Simulation summary

compound & space group & case & functional & remark & result \\
\hline
clean RuAl(110) & - & Cl atom (in Cl3Hf; bonded to Hf; Cl-Hf 2.33 Å) of reacted HfCl4 (split into Cl3Hf (on Al and Ru) and Cl (on Al and Ru)), coverage 1.00 × 10¹⁴ cm⁻² & RPBE ΔSCF on r2SCAN+rVV10 geometries & not checked against measurements; other products may be lower & Cl 2p3/2 XPS chemical shift referenced to Cl bonded to Hf in the free HfCl4 molecule after addition of the adsorbate-free surface's work function -2.89 eV \\
amorphous Al2O3 film surface with an areal OH density of 7.2/nm² & - & reaction [C4H4N]* + MoCl5 → Cl* + [C4H4N]MoCl4 at a full inhibitor layer of pyrrole (bound by pyrrole + OH* → C4H4N* + H2O; 2.7 per nm²), less one molecule per cell,, 1.11 nm² supercell & HSE06-D3(BJ)//r2SCAN+rVV10 & not checked against measurements; in the adsorbed product the ligand only bridges to the surface; one patch of a glass that a learned potential made; the slab has a lower form & adsorbed-product state energy with respect to the isolated reactants -1.28 eV \\
W(NtBu)2(NMe2)2 adsorbed on hydroxylated bixbyite Y2O3(111), with 3.1 bridging OH per nm² & - & coverage 0.52 per nm², intact & r2SCAN+rVV10 & not checked against measurements; a bond of the surface opens & adsorbate binding energy E_b (more negative = stronger binding) -2.13 eV \\
reaction [Ga(H2O)6]³⁺ + C2H6O7P2²⁻ ⇌ [Ga(C2H6O7P2)(H2O)4]⁺ + 2 H2O in aqueous solution & - & ligand, in any protonation state: 1-hydroxyethane-1,1-diphosphonate & LC-ωPBE-D3(BJ)/SMD//B3LYP-D4 with no outer waters & the same calculation in ωB97M-V/SMD missed its lab check; the method's mean absolute error on like measurements is 8.8 log units & log10 of the stability constant at 25 °C 25.8 \\
rutile-type TiO2–SnO2 superlattice with (001) interfaces & - & 1 and 1 cation planes in turn, stress-free, space group Cmm2, the ideal rutile cell's axes a ≤ b, single domain at 0 K and fixed strain & PBEsol & the same calculation in r2SCAN+rVV10 missed its lab check; undoped rutile TiO2 comes out much too soft & mean zero-frequency dielectric permittivity ε(0) 29.2; out-of-plane ε_s 42.4; static dielectric tensor component ε_aa 22.6; static dielectric constant along b 22.6; ε_c(0) 42.4 \\
a free-standing (110) film of 8 cation layers cut from cubic (fluorite, Fm-3m) CeO2 & - & with 2 × (O replaced by NH) on each face per 42 Å² cell & r2SCAN+rVV10 & the same calculation in HSE06 missed its lab check; sensitive to the arrangement of H; the k-mesh can miss a band edge & ionisation potential from the bulk valence band maximum averaged over the two faces 5.51 eV \\
amorphous InGaZnO4 (cooled at 3 K/ps) & - & In atom (neighbours O at 2.01, 2.03, 2.05 and 2.14 Å; nearest metal Zn at 2.86 Å; 2.47 Å from the defect) at an O vacancy (charge +2; the missing O was bonded to 1 In, 1 Ga and 2 Zn; nearest metals Zn at 2.1 Å, Zn at 2.3 Å, In at 2.5 Å, Zn at 3.0 Å and Ga at 3.1 Å) & r2SCAN ΔSCF & not checked against measurements; a learned potential made the glass; includes a lasting rearrangement of the glass; without the cell's charged background, about 0.2 eV higher per unit of positive charge & ΔBE(In 3d) relative to the In mean in the defect-free film 0.35 eV \\
tetragonal hafnium silicate & I41/amd & point defect v_{Si}, charge -1, spin 1/2, about C1 symmetry, nucleus: Si with 4 O at 1.63 Å, 2.91 Å from the atom with the most spin & PBEsol on HSE06 geometries & the isotropic part lacks core polarization & ²⁹Si isotropic hyperfine coupling constant -0.18 MHz; ²⁹Si anisotropic HFCC A_aniso (A∥ = A_iso + 2A_aniso) -0.46 MHz \\